{"formula": "amorphous ternary oxide containing gallium and zinc in a mole ratio of 1 to 2", "case": "Zn atom (neighbours O at 1.91, 1.93 and 2.03 Å; H at 1.60 Å; nearest metal Zn at 2.61 Å; 1.6 Å from the defect) at interstitial H (charge -1; as H on metal; nearest metals Zn at 1.6 Å, Zn at 1.6 Å, Zn at 2.6 Å, Zn at 2.8 Å and Zn at 3.5 Å)", "xc": "HSE06 on r2SCAN geometries", "remark": "such values missed their lab check; a learned potential made the glass; usually not the lowest form at this charge; includes a lasting rearrangement of the glass", "quadrupole coupling C_Q of ⁶⁷Zn [MHz]": 26.3, "field-gradient asymmetry η": 0.33}
{"formula": "amorphous-phase InGaZnO4", "case": "Zn atom (bonded to 3 O; 2.26 Å from the defect) at interstitial H (charge -1; as H on metal; nearest metals In at 1.9 Å, Zn at 2.1 Å, Ga at 2.1 Å, Zn at 2.3 Å and In at 3.1 Å)", "xc": "r²SCAN", "remark": "such values missed their lab check; a learned potential made the glass; usually not the lowest form at this charge", "quadrupole coupling C_Q of ⁶⁷Zn [MHz]": 50.8, "field-gradient asymmetry η": 0.33}
{"formula": "amorphous phase of In-Ga-Zn-O with 1:1:4 cation stoichiometry", "case": "Zn atom (bonded to 4 O; 3.68 Å from the defect) at interstitial H (charge -1; as H on metal; nearest metals Zn at 1.7 Å, Zn at 1.7 Å, In at 2.8 Å, Ga at 3.0 Å and Zn at 3.4 Å)", "xc": "HSE06 on r2SCAN geometries", "remark": "such values missed their lab check; a learned potential made the glass; usually not the lowest form at this charge", "quadrupole coupling C_Q of ⁶⁷Zn [MHz]": -17.0}
{"formula": "amorphous Ga-Zn oxide (Ga:Zn = 1:1)", "case": "Zn atom (bonded to 4 O at 1.93 to 2.02 Å), defect-free, quenched sample 1", "xc": "LAK on r2SCAN geometries", "remark": "such values missed their lab check; a learned potential made the glass", "quadrupole coupling C_Q of ⁶⁷Zn [MHz]": 15.8}
{"formula": "amorphous phase of In-Ga-Zn-O with 3:1:2 cation stoichiometry", "case": "Zn atom (bonded to 4 O at 1.97 to 2.04 Å), quenched structure 3, no defects", "xc": "LAK on r2SCAN geometries", "remark": "such values missed their lab check; a learned potential made the glass", "quadrupole coupling C_Q of ⁶⁷Zn [MHz]": 13.7}
{"formula": "amorphous In-Zn oxide (In:Zn = 1:2)", "case": "Zn atom (bonded to 3 O and 1 H; to 4 O without the defect; 1.76 Å from the defect) at an O vacancy holding one H (charge +1; as H on metal; the missing O was bonded to 1 In and 3 Zn; nearest metals Zn at 1.6 Å, Zn at 2.3 Å, In at 2.3 Å, Zn at 2.9 Å and Zn at 3.6 Å)", "xc": "HSE06 on r2SCAN geometries", "remark": "such values missed their lab check; a learned potential made the glass; includes a lasting rearrangement of the glass", "quadrupole coupling C_Q of ⁶⁷Zn [MHz]": 13.2}
{"formula": "amorphous phase of In-Ga-Zn-O with 1:2:1 cation stoichiometry", "case": "Zn atom (bonded to 4 O and 1 H; to 5 O without the defect; 1.92 Å from the defect) at an O vacancy holding one H (charge -1; as H on metal; the missing O was bonded to 1 In and 2 Ga; nearest metals In at 1.6 Å, Ga at 1.7 Å, Ga at 2.0 Å, Zn at 3.4 Å and In at 3.8 Å)", "xc": "LAK on r2SCAN geometries", "remark": "such values missed their lab check; a learned potential made the glass; metals trap two of the electrons, and in HSE06 such forms are almost never as stable as charge +1", "quadrupole coupling C_Q of ⁶⁷Zn [MHz]": 30.3}
{"formula": "amorphous In-Zn oxide (In:Zn = 1:5)", "case": "Zn atom (bonded to 4 O; to 5 O without the defect; 2.39 Å from the defect) at an O vacancy (charge 0; the missing O was bonded to 4 Zn; nearest metals Zn at 1.5 Å, Zn at 1.8 Å, Zn at 2.0 Å, Zn at 2.4 Å and Zn at 3.2 Å)", "xc": "r²SCAN", "remark": "such values missed their lab check; a learned potential made the glass", "quadrupole coupling C_Q of ⁶⁷Zn [MHz]": -18.6, "field-gradient asymmetry η": 0.31}